First-principles data

Pt2Pd3Si4 (platinum palladium silicide) (space group P3m1, trigonal) by AM05 (remark: doubtful: it includes the strain energy of another functional's geometry) => heat of formation -0.42 eV per atom
NiAuAgIn intermetallic (space group F-43m, cubic) by DFT-r2SCAN => heat of formation -0.01 eV per atom
V3Fe2 intermetallic (space group C2/m, monoclinic) by r2SCAN+rVV10 => heat of formation 0.07 eV per atom
CaBi2ZrO6 (space group R3) by DFT (LDA) (remark: doubtful: it includes the strain energy of another functional's geometry) => heat of formation -2.54 eV per atom
Mg2ZrCu4Ge (magnesium zirconium copper germanide) (space group P4/mmm, tetragonal) by DFT-PBEsol => heat of formation -0.06 eV per atom
KBiTi2O6 (potassium bismuth titanium oxide) (space group R3, rhombohedral) by MACE-MPA-0 (machine-learned potential) => heat of formation -2.56 eV per atom
Sr4CaHg intermetallic (space group P4/mmm, tetragonal) by DFT-HSE06 => heat of formation -0.18 eV per atom
WFePt6 intermetallic (space group P4/mmm, tetragonal) by MACE-MPA-0 (machine-learned potential) => heat of formation -0.22 eV per atom
KRuO3 (potassium ruthenium oxide) (space group P2_1/c, monoclinic) by vdW-DF (remark: doubtful: it includes the strain energy of another functional's geometry) => heat of formation -1.49 eV per atom
ScF3 (scandium fluoride) (space group P6_3/mmc, hexagonal) by DFT-r2SCAN => heat of formation -4.05 eV per atom [experimental value: ScF3 (Pm-3m): formation enthalpy -1648 kJ/mol, or -4.27 eV/atom (298 K)]
Cu5SnPb intermetallic (space group P4/mmm, tetragonal) by DFT-r2SCAN => heat of formation 0.19 eV per atom
Hf2Co2Zn (space group P4/mbm) by DFT-r2SCAN => heat of formation -0.24 eV per atom
LiAlZr2O6 (space group Pmm2) by SevenNet-l3i5 (machine-learned potential) => heat of formation -2.76 eV per atom
Mo2FeTe4 (molybdenum iron telluride) (space group P-1, triclinic) by DFT-PBEsol => heat of formation -0.26 eV per atom
Al7NSb6 (space group I-4m2, tetragonal) by MS0 => heat of formation -0.17 eV per atom
TiNi2Si6 (titanium nickel silicide) (space group Immm, orthorhombic) by DFT-r2SCAN => heat of formation -0.26 eV per atom
Sn5S7 (tin sulfide) (space group P-3m1, trigonal) by DFT-r2SCAN (remark: doubtful: it includes the strain energy of another functional's geometry) => heat of formation -0.42 eV per atom
LaCoPb (space group P4/nmm) by DFT-PBEsol => heat of formation -0.25 eV per atom
LiBa4Ta3O12 (lithium barium tantalum oxide) (space group Im-3m, cubic) by DFT-r2SCAN => heat of formation -3.24 eV per atom
MgZrAu intermetallic (space group P-62m, hexagonal) by MS0 (remark: doubtful: it relaxed to a cell whose proportions differ from the given one's by over 8%) => heat of formation -0.59 eV per atom
Nb3S5Se (space group P3m1, trigonal) by TM (remark: doubtful: it includes the strain energy of another functional's geometry) => heat of formation -1.13 eV per atom
SiTe2 (space group Pa-3, cubic) by PET-OMat-S (machine-learned potential) (remark: doubtful: it includes the strain energy of another functional's geometry) => heat of formation 0.18 eV per atom
HfTaW6S12Se4 (space group Imm2, orthorhombic) by r2SCAN+D3(BJ) (remark: doubtful: it includes the strain energy of another functional's geometry) => heat of formation -0.93 eV per atom
Pr2CuN3 (praseodymium copper nitride) (space group Immm, orthorhombic) by SevenNet-0 (machine-learned potential) => heat of formation -0.73 eV per atom
Pd3Ge4 (palladium germanide) (space group C2/m, monoclinic) by DFT-PBEsol => heat of formation -0.36 eV per atom
Pr2S2Te (space group I4/mmm) by MACE-MPA-0 (machine-learned potential) => heat of formation -1.65 eV per atom
FeCoPtNi (space group P2/m) by SevenNet-l3i5 (machine-learned potential) => heat of formation -0.06 eV per atom
Pt7Al3 intermetallic (space group C2/m, monoclinic) by DFT-PBEsol => heat of formation -0.77 eV per atom
HfTiS2Se2 (space group P2/m, monoclinic) by r2SCAN+D3(BJ) => heat of formation -1.58 eV per atom
HfZrTi2As2 (hafnium zirconium titanium arsenide) (space group Cmcm, orthorhombic) by DFT-PBEsol => heat of formation -1.02 eV per atom
Mg3HfSe2Br6 (space group P2_1/c, monoclinic) by DFT-r2SCAN (remark: doubtful: it includes the strain energy of another functional's geometry) => heat of formation -1.55 eV per atom
Ga2Sb4P5As (space group P3m1, trigonal) by DFT-r2SCAN (remark: doubtful: it relaxed to a cell whose proportions differ from the given one's by over 8%) => heat of formation 0.04 eV per atom